Relaxed structures from a DFT study of Cd on Hf's site in HfZrO4 (P21)

They can include metastable forms and reference structures, such as a clean host or a free molecule. Learned potentials proposed many of the starting structures, and made any amorphous part.

A periodic cell (CdHf15O64Zr16), relaxed in HSE06 with forces of up to 0.44 eV/Å left:
96
Lattice="-0.0046 0 10.5321 10.0993 0 5.2652 -0.0023 10.1551 5.266" pbc="T T T"
Zr 1.097 2.674 2.54
O 2.318 0.834 2.823
O 2.85 3.345 3.398
O 0.138 1.32 3.915
O 5.204 1.269 3.88
O 0.198 6.345 3.87
O 0.162 3.842 4.061
O 2.675 0.781 4.251
O 7.911 0.721 4.58
O 2.872 5.818 4.561
Hf 3.91 2.63 5.102
Hf 6.239 0.001 5.475
Hf 1.195 5.088 5.45
O 2.19 3.273 5.958
O 7.239 3.251 5.953
O 2.285 8.266 6.074
O 4.819 1.269 6.443
O 4.871 6.315 6.457
O 9.975 1.341 6.596
O 4.861 3.804 6.659
O 2.193 0.749 7.047
O 7.225 0.728 7.191
O 2.158 5.755 7.211
O 7.222 5.76 7.174
Zr 1.17 2.546 7.733
Zr 6.246 2.554 7.725
Zr 6.29 7.545 7.719
Zr 1.198 7.634 7.709
Zr 8.956 0.017 8.031
Zr 4.123 10.002 8.032
Zr 3.853 0.019 8.082
Zr 3.866 5.091 8.069
Zr 8.918 5.121 8.086
O 2.858 3.288 8.611
O 7.923 3.272 8.609
O 2.935 8.32 8.629
O 7.896 8.314 8.61
O 0.066 1.348 9.004
O 5.284 1.282 9.101
O 0.188 6.351 9.121
O 5.228 6.35 9.12
O 0.184 3.824 9.342
O 5.235 3.82 9.309
O 0.194 8.904 9.284
O 5.274 8.88 9.334
O 7.918 0.726 9.828
O 2.933 0.812 9.756
O 2.863 5.802 9.845
O 7.898 5.818 9.821
Hf 3.857 2.544 10.343
Hf 8.897 2.546 10.37
Hf 3.849 7.603 10.382
Hf 8.947 7.64 10.372
Hf 1.162 5.092 10.706
Hf 6.217 5.077 10.703
Hf 1.025 10.14 10.741
O 7.21 3.255 11.241
O 2.169 8.386 11.233
O 7.228 8.351 11.236
O 2.178 3.237 11.301
O 4.806 1.22 11.732
O 9.846 1.269 11.746
O 4.861 6.339 11.734
O 9.921 6.332 11.737
O 9.915 3.8 11.944
O 4.859 8.883 11.938
O 4.865 3.797 11.957
O 9.859 8.829 11.965
O 7.23 5.792 12.447
O 7.149 0.695 12.47
O 2.16 5.809 12.457
Zr 6.229 2.541 12.999
Zr 1.151 7.647 13.005
Zr 6.233 7.622 12.989
Zr 8.884 0.006 13.339
Zr 3.852 5.091 13.315
Zr 8.922 5.078 13.33
O 7.902 3.269 13.88
O 7.905 8.35 13.872
O 2.857 8.35 13.877
O 5.238 6.339 14.366
O 0.113 8.845 14.467
O 5.237 3.817 14.584
O 5.227 8.896 14.572
O 7.914 5.817 15.081
Hf 8.959 2.506 15.638
Hf 3.871 7.595 15.608
Hf 8.919 7.616 15.585
Hf 6.241 5.069 15.941
Cd 1.192 10.123 15.883
Hf 6.243 10.145 15.923
O 7.256 8.327 16.487
O 9.901 6.383 17.013
O 9.89 3.876 17.212
O 4.949 8.821 17.181
O 9.875 8.909 17.154

A periodic cell (CdHf15O64Zr16, charge -1, net moment 1 μB), relaxed in HSE06 with forces of up to 0.29 eV/Å left:
96
Lattice="-0.0046 0 10.5321 10.0993 0 5.2652 -0.0023 10.1551 5.266" pbc="T T T"
O 2.225 0.803 1.951
Zr 1.152 2.545 2.45
Zr 3.862 0.019 2.791
O 2.87 3.265 3.338
O 5.233 1.273 3.839
O 0.189 1.277 3.876
O 0.193 6.348 3.864
O 0.171 3.819 4.063
O 2.865 0.735 4.573
O 7.902 0.741 4.563
O 2.885 5.757 4.564
Hf 3.862 2.543 5.079
Hf 1.165 0.017 5.426
Hf 1.18 5.079 5.446
O 2.182 3.251 5.964
O 7.236 3.26 5.979
O 2.202 8.072 6.005
O 4.854 1.264 6.445
O 4.861 6.335 6.466
O 9.768 1.364 6.601
O 4.871 3.797 6.691
O 2.153 0.71 7.232
O 7.155 0.687 7.215
O 2.126 5.691 7.243
O 7.221 5.805 7.189
Zr 6.242 2.532 7.718
Zr 1.172 2.569 7.739
Zr 1.169 7.617 7.71
Zr 6.224 7.625 7.732
Zr 8.931 0.025 8.04
Zr 3.857 5.067 8.062
Zr 8.918 5.1 8.073
O 2.882 3.247 8.627
O 7.913 3.279 8.602
O 2.854 8.355 8.616
O 7.894 8.351 8.611
O 0.101 1.356 9.039
O 5.152 1.259 9.113
O 0.169 6.37 9.138
O 5.221 6.352 9.105
O 0.188 3.847 9.333
O 5.25 3.821 9.333
O 0.172 8.916 9.316
O 5.221 8.891 9.315
O 7.867 0.769 9.804
O 2.864 5.812 9.832
O 7.907 5.828 9.817
O 3.121 0.721 9.85
Hf 3.857 7.614 10.345
Hf 8.915 2.543 10.36
Hf 3.895 2.622 10.407
Hf 8.949 7.647 10.359
Hf 1.16 5.113 10.713
Hf 6.242 5.099 10.701
Hf 6.23 10.146 10.684
O 2.188 3.312 11.238
O 7.24 3.291 11.241
O 7.231 8.343 11.227
O 2.192 8.376 11.25
O 4.9 1.305 11.736
O 9.916 1.285 11.715
O 9.894 6.33 11.739
O 4.864 6.353 11.724
O 9.904 3.811 11.949
O 4.871 8.868 11.919
O 4.873 3.823 11.954
O 9.843 8.83 11.978
O 7.228 0.737 12.446
O 2.166 5.824 12.461
O 7.222 5.799 12.46
Zr 6.246 2.547 13.005
Zr 6.244 7.618 12.996
Zr 1.149 7.658 13.006
Zr 3.868 10.107 13.239
Zr 8.927 0.019 13.323
Zr 3.843 5.082 13.329
Zr 8.921 5.09 13.34
O 7.91 3.294 13.886
O 2.884 8.325 13.862
O 7.91 8.334 13.884
O 5.233 6.335 14.368
O 0.142 8.87 14.494
O 5.229 3.809 14.595
O 5.253 8.886 14.56
O 7.9 5.822 15.097
Hf 8.945 2.525 15.633
Hf 3.877 7.59 15.61
Hf 8.91 7.64 15.617
Hf 6.226 5.065 15.965
Cd 1.234 10.115 15.965
Hf 6.211 10.151 15.965
O 7.222 8.361 16.508
O 9.898 6.391 17.021
O 9.928 3.866 17.207
O 4.848 8.895 17.2
O 9.894 8.912 17.172

A periodic cell (CdHf15O64Zr16, charge -2), relaxed in HSE06 with forces of up to 0.21 eV/Å left:
96
Lattice="-0.0046 0 10.5321 10.0993 0 5.2652 -0.0023 10.1551 5.266" pbc="T T T"
O 2.242 0.821 2.003
Zr 1.177 2.535 2.442
Zr 3.855 0.025 2.79
O 2.877 3.271 3.349
O 5.229 1.284 3.847
O 0.212 1.279 3.873
O 0.191 6.339 3.864
O 0.183 3.817 4.06
O 2.893 0.723 4.604
O 7.882 0.733 4.561
O 2.889 5.761 4.569
Hf 3.864 2.543 5.093
Hf 1.177 0.014 5.422
Hf 1.183 5.079 5.445
O 2.176 3.251 5.957
O 7.242 3.269 5.963
O 2.199 8.082 6.011
O 4.855 1.284 6.48
O 4.857 6.342 6.475
O 9.797 1.349 6.581
O 4.87 3.812 6.682
O 2.148 0.708 7.199
O 7.187 0.685 7.199
O 2.125 5.696 7.244
O 7.213 5.792 7.196
Zr 1.173 2.542 7.74
Zr 6.246 2.541 7.725
Zr 1.169 7.62 7.708
Zr 6.215 7.631 7.731
Zr 8.948 0.022 8.031
Zr 3.864 0.032 8.087
Zr 3.857 5.077 8.072
Zr 8.92 5.093 8.071
O 2.881 3.269 8.599
O 7.935 3.259 8.597
O 7.88 8.332 8.611
O 2.86 8.359 8.62
O 0.054 1.361 9.011
O 5.31 1.291 9.116
O 0.164 6.364 9.13
O 5.222 6.361 9.119
O 0.192 3.839 9.334
O 5.236 3.826 9.326
O 0.181 8.905 9.309
O 5.23 8.894 9.318
O 7.932 0.728 9.82
O 2.984 0.802 9.761
O 2.857 5.832 9.832
O 7.909 5.81 9.826
Hf 3.865 2.532 10.354
Hf 8.934 2.537 10.359
Hf 3.86 7.636 10.362
Hf 8.941 7.642 10.364
Hf 6.229 0.017 10.683
Hf 1.166 5.109 10.712
Hf 6.227 5.086 10.705
Hf 6.216 10.152 10.704
O 2.205 3.324 11.239
O 7.245 3.278 11.229
O 2.169 8.348 11.245
O 7.212 8.333 11.224
O 4.892 1.29 11.731
O 9.915 1.272 11.706
O 9.891 6.314 11.738
O 4.852 6.354 11.733
O 9.909 3.798 11.95
O 4.852 8.887 11.933
O 4.889 3.823 11.962
O 9.834 8.812 11.978
O 7.22 0.729 12.445
O 2.16 5.816 12.471
O 7.215 5.8 12.46
Zr 6.237 2.549 13
Zr 6.225 7.636 12.99
Zr 1.151 7.662 13.013
Zr 8.916 0.006 13.323
Zr 3.85 5.077 13.327
Zr 8.913 5.084 13.334
O 7.906 3.293 13.878
O 2.875 8.335 13.878
O 7.899 8.332 13.885
O 5.229 6.348 14.376
O 0.121 8.853 14.49
O 5.234 3.813 14.595
O 5.24 8.902 14.574
O 7.904 5.818 15.1
Hf 8.944 2.515 15.631
Hf 3.866 7.601 15.616
Hf 8.911 7.643 15.613
Cd 1.233 10.12 15.935
Hf 6.228 5.071 15.966
O 7.221 8.353 16.506
O 9.895 6.384 17.019
O 9.928 3.861 17.201
O 4.848 8.901 17.197
O 9.891 8.908 17.167

A periodic cell (CdHf15O64Zr16, charge -1, net moment 1 μB), relaxed in HSE06:
96
Lattice="-0.0046 0 10.5321 10.0993 0 5.2652 -0.0023 10.1551 5.266" pbc="T T T"
O 2.231 0.782 2.217
Zr 1.126 2.615 2.488
O 2.864 3.293 3.357
O 0.185 1.298 3.883
O 5.242 1.282 3.864
O 0.195 6.347 3.866
O 0.172 3.831 4.058
O 2.824 0.74 4.462
O 7.899 0.729 4.568
O 2.884 5.775 4.564
Hf 3.881 2.582 5.086
Hf 1.115 0.005 5.434
Hf 1.184 5.088 5.449
Hf 6.232 0 5.457
O 2.179 3.259 5.95
O 7.239 3.264 5.956
O 2.217 8.13 6.02
O 4.828 1.272 6.455
O 4.861 6.331 6.466
O 9.855 1.353 6.58
O 4.86 3.807 6.665
O 2.169 0.723 7.144
O 7.196 0.708 7.197
O 2.135 5.71 7.234
O 7.214 5.783 7.183
Zr 1.169 2.55 7.732
Zr 6.24 2.55 7.721
Zr 1.184 7.623 7.712
Zr 6.245 7.596 7.725
Zr 8.945 0.023 8.031
Zr 3.856 0.021 8.09
Zr 3.862 5.081 8.07
Zr 8.914 5.113 8.076
Zr 4.002 10.108 8.066
O 2.875 3.264 8.603
O 7.927 3.267 8.598
O 2.899 8.327 8.615
O 7.888 8.328 8.61
O 0.062 1.358 9.003
O 5.284 1.289 9.11
O 0.174 6.362 9.13
O 5.227 6.358 9.118
O 0.188 3.836 9.334
O 5.237 3.825 9.315
O 0.182 8.908 9.299
O 5.246 8.891 9.33
O 7.923 0.733 9.82
O 2.958 0.788 9.8
O 2.863 5.809 9.84
O 7.906 5.817 9.823
Hf 3.862 2.544 10.351
Hf 8.915 2.546 10.361
Hf 3.855 7.619 10.368
Hf 8.946 7.645 10.367
Hf 6.236 0.005 10.673
Hf 1.16 5.103 10.708
Hf 6.222 5.089 10.7
O 7.229 3.274 11.23
O 7.221 8.344 11.229
O 2.171 8.364 11.233
O 2.183 3.276 11.262
O 4.857 1.263 11.739
O 9.891 1.276 11.713
O 4.855 6.349 11.733
O 9.899 6.327 11.739
O 9.908 3.803 11.943
O 4.854 8.888 11.94
O 4.876 3.813 11.952
O 9.846 8.827 11.973
O 7.197 0.722 12.449
O 2.159 5.812 12.463
O 7.219 5.797 12.453
Zr 6.239 2.552 12.993
Zr 6.227 7.63 12.989
Zr 1.151 7.661 13.006
Zr 8.906 0.009 13.327
Zr 3.851 5.085 13.318
Zr 8.918 5.087 13.331
O 7.904 3.288 13.874
O 2.87 8.337 13.874
O 7.901 8.343 13.878
O 5.232 6.346 14.369
O 0.121 8.857 14.483
O 5.231 3.817 14.585
O 5.234 8.9 14.575
O 7.905 5.823 15.091
Hf 8.947 2.515 15.626
Hf 3.869 7.594 15.61
Hf 8.914 7.634 15.601
Cd 1.209 10.122 15.94
Hf 6.23 5.071 15.953
O 7.233 8.346 16.496
O 9.895 6.388 17.017
O 9.909 3.876 17.206
O 4.883 8.87 17.193
O 9.89 8.917 17.158

A periodic cell (CdHf15O64Zr16, charge +2), relaxed in HSE06 with forces of up to 0.13 eV/Å left:
96
Lattice="-0.0046 0 10.5321 10.0993 0 5.2652 -0.0023 10.1551 5.266" pbc="T T T"
Zr 1.11 2.667 2.574
O 2.309 0.833 2.851
O 2.849 3.358 3.412
O 0.184 6.325 3.848
O 0.12 1.321 3.94
O 5.213 1.268 3.884
O 0.162 3.841 4.071
O 2.67 0.783 4.259
O 2.852 5.86 4.547
O 7.934 0.72 4.581
Hf 3.913 2.632 5.11
Hf 1.187 5.112 5.442
Hf 6.253 0.001 5.455
O 7.238 3.241 5.97
O 2.206 3.314 5.984
O 2.277 8.373 6.086
O 4.814 1.248 6.436
O 4.874 6.309 6.44
O 10.005 1.314 6.602
O 4.868 3.794 6.668
O 2.19 0.761 7.076
O 7.207 0.735 7.195
O 7.224 5.765 7.163
O 2.194 5.854 7.176
Zr 6.234 2.543 7.73
Zr 1.176 2.565 7.737
Zr 6.278 7.537 7.704
Zr 1.188 7.629 7.767
Zr 4.121 10.015 8.034
Zr 8.928 0.061 8.064
Zr 3.877 5.083 8.063
Zr 8.907 5.093 8.066
O 2.85 3.285 8.638
O 7.912 3.266 8.614
O 2.925 8.311 8.613
O 7.892 8.316 8.579
O 0.148 1.304 9.063
O 5.15 1.252 9.108
O 0.196 6.347 9.117
O 5.223 6.339 9.105
O 0.177 3.815 9.336
O 5.231 3.811 9.315
O 0.197 8.913 9.281
O 5.268 8.875 9.331
O 7.87 0.76 9.811
O 2.853 5.799 9.827
O 7.894 5.814 9.804
O 2.928 0.726 9.857
Hf 8.917 7.609 10.306
Hf 3.86 2.586 10.385
Hf 8.891 2.566 10.386
Hf 3.854 7.59 10.372
Hf 1.164 5.072 10.707
Hf 6.219 5.075 10.697
Hf 1.025 10.143 10.761
O 2.194 8.407 11.244
O 7.249 8.357 11.226
O 2.175 3.226 11.311
O 7.206 3.269 11.258
O 4.804 1.232 11.743
O 4.872 6.341 11.727
O 9.918 6.391 11.747
O 9.837 1.283 11.777
O 9.923 3.831 11.941
O 4.874 8.87 11.936
O 9.904 8.897 11.897
O 4.853 3.797 11.951
O 2.167 5.805 12.442
O 7.23 5.793 12.441
O 7.149 0.685 12.471
Zr 6.234 2.538 13.005
Zr 1.144 7.627 12.991
Zr 6.257 7.612 12.974
Zr 8.891 0.003 13.345
Zr 3.85 5.096 13.316
Zr 8.914 5.079 13.329
Zr 3.844 10.12 13.277
O 7.969 8.355 13.824
O 7.919 3.255 13.889
O 2.846 8.353 13.893
O 5.236 6.346 14.364
O 0.112 8.821 14.454
O 5.248 8.879 14.548
O 5.237 3.818 14.582
O 7.911 5.82 15.068
Hf 8.959 2.504 15.642
Hf 3.919 7.587 15.576
Hf 8.917 7.61 15.592
Hf 6.251 5.058 15.943
Cd 1.191 10.06 15.91
Hf 6.222 10.139 15.937
O 7.242 8.332 16.456
O 9.906 6.367 16.999
O 9.872 8.901 17.148
O 9.89 3.842 17.212
O 4.93 8.814 17.167

A periodic cell (CdHf15O64Zr16, charge +2), relaxed in HSE06:
96
Lattice="-0.0046 0 10.5321 10.0993 0 5.2652 -0.0023 10.1551 5.266" pbc="T T T"
Zr 1.121 2.666 2.568
O 2.315 0.835 2.868
O 2.849 3.362 3.407
O 5.199 1.272 3.846
O 0.181 6.326 3.838
O 0.134 1.333 3.955
O 0.168 3.846 4.056
O 2.677 0.78 4.274
O 2.846 5.858 4.548
O 7.922 0.734 4.566
Hf 3.913 2.63 5.096
Hf 1.186 5.1 5.439
O 7.247 3.249 5.956
O 2.195 3.288 5.97
O 2.274 8.34 6.114
O 4.817 1.238 6.4
O 4.861 6.302 6.448
O 9.972 1.28 6.624
O 4.866 3.784 6.662
O 2.195 0.758 7.128
O 7.201 0.718 7.192
O 2.167 5.772 7.207
O 7.229 5.767 7.154
Zr 6.245 2.539 7.722
Zr 1.156 2.573 7.73
Zr 6.276 7.535 7.698
Zr 1.256 7.595 7.767
Zr 8.92 5.087 8.042
Zr 4.109 9.993 8.03
Zr 8.905 0.085 8.121
Zr 3.883 5.08 8.052
O 2.861 3.246 8.645
O 7.929 3.249 8.6
O 2.944 8.302 8.642
O 7.88 8.328 8.577
O 0.115 1.332 9.033
O 5.189 1.274 9.082
O 0.201 6.35 9.13
O 5.23 6.345 9.108
O 0.185 3.827 9.329
O 5.256 3.835 9.301
O 0.211 8.916 9.298
O 5.269 8.874 9.335
O 2.873 0.825 9.829
O 7.88 0.758 9.83
O 2.873 5.785 9.833
O 7.895 5.798 9.784
Hf 8.893 7.578 10.29
Hf 3.907 2.647 10.379
Hf 8.9 2.576 10.385
Hf 3.863 7.581 10.384
Hf 1.177 5.074 10.707
Hf 6.229 5.083 10.702
Hf 6.259 10.144 10.704
Hf 1.035 10.141 10.766
O 7.199 3.261 11.244
O 7.235 8.334 11.215
O 2.19 3.241 11.317
O 2.209 8.417 11.257
O 4.718 1.185 11.671
O 4.88 6.337 11.739
O 9.922 6.386 11.742
O 9.84 1.281 11.77
O 9.905 3.831 11.928
O 4.888 8.864 11.935
O 4.864 3.798 11.951
O 9.796 8.825 11.982
O 2.181 5.832 12.441
O 7.246 5.8 12.436
O 7.123 0.699 12.466
Zr 6.253 2.549 13.014
Zr 1.165 7.636 13.01
Zr 6.261 7.601 12.988
Zr 3.905 10.128 13.234
Zr 8.884 0.013 13.334
Zr 3.854 5.103 13.323
Zr 8.933 5.097 13.334
O 7.971 8.36 13.826
O 7.915 3.269 13.883
O 2.85 8.388 13.9
O 5.229 6.353 14.368
O 0.088 8.827 14.489
O 5.24 3.823 14.578
O 5.228 8.898 14.556
O 7.907 5.838 15.059
Hf 8.961 2.512 15.628
Hf 3.87 7.6 15.6
Hf 8.938 7.611 15.601
Hf 6.248 5.064 15.937
Cd 1.108 10.073 15.937
Hf 6.219 10.138 15.926
O 7.256 8.341 16.452
O 9.914 6.362 17
O 9.899 3.827 17.199
O 4.941 8.806 17.172
O 9.891 8.9 17.173

A periodic cell (CdHf15O64Zr16, charge +2), relaxed in DD-RSH-CAM with forces of up to 0.15 eV/Å left:
96
Lattice="-0.0046 0 10.5321 10.0993 0 5.2652 -0.0023 10.1551 5.266" pbc="T T T"
Zr 1.101 2.663 2.586
O 2.332 0.862 2.881
O 2.826 3.379 3.433
O 0.169 6.31 3.83
O 0.105 1.307 3.929
O 5.206 1.259 3.862
O 0.146 3.824 4.085
O 2.671 0.806 4.275
O 2.834 5.883 4.528
O 7.921 0.739 4.565
Hf 3.913 2.625 5.113
Hf 1.195 5.094 5.437
O 2.228 3.332 6.011
O 7.254 3.259 5.989
O 2.317 8.43 6.12
O 4.83 1.243 6.418
O 4.895 6.298 6.421
O 9.998 1.323 6.605
O 4.88 3.781 6.684
O 2.2 0.776 7.07
O 7.25 5.788 7.142
O 7.22 0.748 7.182
O 2.214 5.879 7.155
Zr 6.236 2.528 7.731
Zr 1.175 2.555 7.742
Zr 6.286 7.525 7.705
Zr 1.186 7.617 7.767
Zr 4.109 9.996 8.036
Zr 8.926 0.048 8.059
Zr 3.863 5.069 8.054
Zr 8.902 5.082 8.062
O 7.892 3.284 8.628
O 2.904 8.328 8.629
O 7.867 8.346 8.595
O 2.828 3.297 8.661
O 5.113 1.245 9.095
O 0.138 1.298 9.057
O 0.18 6.337 9.093
O 5.202 6.331 9.078
O 5.221 3.803 9.328
O 0.188 8.901 9.287
O 5.244 8.868 9.347
O 0.163 3.808 9.351
O 7.843 0.778 9.786
O 2.837 5.812 9.809
O 7.869 5.838 9.783
O 2.931 0.723 9.852
Hf 8.913 7.598 10.306
Hf 8.882 2.546 10.389
Hf 3.862 2.589 10.398
Hf 3.848 7.576 10.373
Hf 1.167 5.063 10.704
Hf 6.223 5.065 10.696
Hf 6.252 10.148 10.713
Hf 1.03 10.13 10.753
O 7.268 8.373 11.239
O 2.185 3.235 11.33
O 7.222 3.285 11.273
O 2.213 8.429 11.263
O 4.813 1.218 11.734
O 4.884 6.331 11.707
O 9.94 6.378 11.724
O 9.85 1.273 11.767
O 9.925 8.889 11.899
O 4.859 3.784 11.961
O 9.934 3.82 11.958
O 4.895 8.861 11.951
O 2.187 5.825 12.425
O 7.249 5.809 12.425
O 7.173 0.712 12.453
Zr 6.238 2.527 13.009
Zr 1.144 7.616 12.994
Zr 6.267 7.599 12.976
Zr 3.843 5.082 13.312
Zr 8.908 5.064 13.326
Zr 3.842 10.096 13.252
O 7.951 8.369 13.833
O 7.897 3.274 13.904
O 2.838 8.365 13.9
O 5.212 6.343 14.341
O 0.099 8.805 14.452
O 5.225 3.814 14.596
O 5.242 8.873 14.561
O 7.892 5.842 15.047
Hf 8.955 2.499 15.648
Hf 3.927 7.577 15.576
Hf 8.914 7.602 15.589
Hf 6.26 5.047 15.938
Cd 1.191 10.057 15.913
Hf 6.226 10.125 15.941
O 7.262 8.35 16.469
O 9.925 6.366 16.978
O 9.905 3.849 17.231
O 4.949 8.807 17.186
O 9.89 8.897 17.158
Zr 8.887 10.15 18.605

A periodic cell (CdHf15O64Zr16, charge +2), relaxed in DD-RSH-CAM:
96
Lattice="-0.0046 0 10.5321 10.0993 0 5.2652 -0.0023 10.1551 5.266" pbc="T T T"
Zr 1.087 2.662 2.572
O 2.34 0.87 2.868
O 2.822 3.384 3.43
O 5.204 1.268 3.838
O 0.188 6.325 3.846
O 0.123 1.292 3.928
O 0.149 3.823 4.075
O 2.675 0.795 4.265
O 7.918 0.743 4.562
Hf 3.914 2.623 5.1
Hf 1.207 5.074 5.437
O 2.223 3.303 5.998
O 7.257 3.252 5.983
O 2.398 8.397 6.152
O 4.833 1.235 6.394
O 4.907 6.283 6.419
O 9.936 1.352 6.627
O 4.88 3.768 6.682
O 2.207 0.764 7.119
O 7.263 5.796 7.149
O 7.214 0.718 7.185
O 2.18 5.806 7.182
Zr 6.253 2.516 7.738
Zr 1.15 2.559 7.729
Zr 6.295 7.53 7.715
Zr 1.114 7.572 7.797
Zr 3.852 5.062 8.036
Zr 4.114 10.006 8.024
Zr 8.936 0.006 8.052
Zr 8.916 5.101 8.074
O 2.884 8.328 8.542
O 7.899 3.293 8.625
O 7.865 8.354 8.616
O 2.837 3.258 8.665
O 0.093 1.336 9.018
O 5.166 1.266 9.073
O 0.156 6.331 9.119
O 5.194 6.339 9.063
O 0.166 3.819 9.349
O 5.237 3.827 9.32
O 0.17 8.884 9.336
O 5.229 8.87 9.336
O 2.86 0.82 9.836
O 7.869 0.766 9.794
O 2.833 5.812 9.802
O 7.883 5.851 9.789
Hf 3.848 7.564 10.35
Hf 8.887 2.537 10.374
Hf 3.904 2.643 10.387
Hf 8.934 7.611 10.356
Hf 1.166 5.066 10.718
Hf 6.241 5.079 10.684
Hf 6.261 10.142 10.705
Hf 1.033 10.128 10.76
O 7.257 8.367 11.238
O 2.196 3.254 11.336
O 7.218 3.276 11.261
O 2.227 8.427 11.253
O 4.759 1.193 11.676
O 4.886 6.338 11.688
O 9.947 6.328 11.719
O 9.855 1.265 11.755
O 9.922 3.802 11.948
O 4.89 8.862 11.937
O 4.87 3.793 11.96
O 9.908 8.806 11.997
O 7.148 0.717 12.448
O 7.254 5.81 12.42
O 2.199 5.851 12.428
Zr 6.248 2.54 13.007
Zr 1.162 7.633 13.014
Zr 6.286 7.606 12.961
Zr 3.9 10.113 13.222
Zr 3.838 5.08 13.308
Zr 8.907 5.055 13.325
O 7.886 3.285 13.898
O 7.917 8.355 13.881
O 2.839 8.401 13.954
O 5.232 6.34 14.323
O 0.103 8.818 14.491
O 5.254 8.892 14.538
O 5.226 3.816 14.591
O 7.894 5.823 15.061
O 2.845 5.883 15.066
Hf 4.003 7.543 15.539
Hf 8.956 2.509 15.648
Hf 8.897 7.594 15.618
Hf 6.273 5.025 15.949
Cd 1.04 10.146 15.919
Hf 6.242 10.138 15.916
O 7.253 8.361 16.494
O 9.935 6.38 17.001
O 9.912 3.872 17.227
O 4.93 8.801 17.164
O 9.901 8.899 17.189
Zr 8.876 10.153 18.603

A periodic cell (CdHf15O64Zr16, charge +1, net moment 1 μB), relaxed in DD-RSH-CAM:
96
Lattice="-0.0046 0 10.5321 10.0993 0 5.2652 -0.0023 10.1551 5.266" pbc="T T T"
Zr 1.119 2.653 2.566
O 2.338 0.846 2.871
O 2.833 3.364 3.421
O 0.157 6.31 3.815
O 0.134 1.326 3.936
O 5.204 1.272 3.871
O 0.16 3.832 4.074
O 2.676 0.794 4.269
O 2.827 5.866 4.54
O 7.9 0.728 4.562
Hf 3.907 2.624 5.121
Hf 1.186 5.09 5.441
O 2.206 3.31 5.982
O 7.263 3.277 5.97
O 2.259 8.323 6.116
O 4.839 1.262 6.437
O 4.876 6.315 6.432
O 10.001 1.246 6.605
O 4.874 3.799 6.674
O 2.216 0.781 7.038
O 7.238 5.778 7.144
O 7.24 0.757 7.176
O 2.185 5.79 7.195
Zr 1.179 2.54 7.737
Zr 6.245 2.548 7.727
Zr 6.275 7.526 7.697
Zr 1.286 7.577 7.766
Zr 8.908 5.067 8.042
Zr 4.129 10.009 8.044
Zr 3.861 0.015 8.07
Zr 8.904 0.089 8.117
Zr 3.876 5.076 8.069
O 2.834 3.327 8.636
O 7.922 3.26 8.619
O 2.942 8.333 8.648
O 7.863 8.327 8.584
O 0.06 1.335 8.994
O 5.284 1.276 9.09
O 0.175 6.333 9.105
O 5.214 6.348 9.1
O 5.224 3.818 9.317
O 0.199 8.902 9.29
O 0.163 3.81 9.356
O 5.261 8.882 9.351
O 2.936 0.838 9.721
O 7.901 0.754 9.831
O 2.84 5.835 9.819
O 7.87 5.801 9.772
Hf 3.861 2.537 10.339
Hf 8.877 7.562 10.28
Hf 8.906 2.559 10.399
Hf 3.862 7.597 10.399
Hf 1.178 5.059 10.697
Hf 6.213 5.06 10.708
Hf 6.247 10.141 10.738
Hf 1.043 10.125 10.756
O 7.243 8.345 11.227
O 2.199 3.231 11.323
O 7.226 3.281 11.264
O 2.195 8.401 11.256
O 4.81 1.215 11.73
O 9.858 1.264 11.748
O 4.877 6.333 11.725
O 9.929 6.378 11.719
O 4.881 3.797 11.973
O 9.93 3.813 11.959
O 9.779 8.803 11.993
O 4.891 8.872 11.962
O 2.183 5.824 12.437
O 7.249 5.816 12.424
O 7.165 0.719 12.457
Zr 6.234 2.54 13.01
Zr 1.16 7.619 13.006
Zr 6.247 7.606 12.989
Zr 3.848 5.084 13.316
Zr 8.914 5.077 13.329
O 7.938 8.388 13.838
O 7.889 3.29 13.902
O 2.826 8.386 13.902
O 5.207 6.345 14.345
O 0.076 8.812 14.499
O 5.217 3.817 14.6
O 5.212 8.889 14.586
O 7.881 5.859 15.042
Hf 8.947 2.482 15.633
Hf 3.851 7.6 15.604
Hf 8.927 7.604 15.585
Cd 1.212 10.12 15.82
Hf 6.245 5.063 15.931
Hf 6.229 10.136 15.93
O 7.269 8.35 16.47
O 9.921 6.352 16.976
O 9.91 3.817 17.222
O 4.949 8.82 17.193
O 9.898 8.891 17.177
Zr 8.873 10.152 18.594
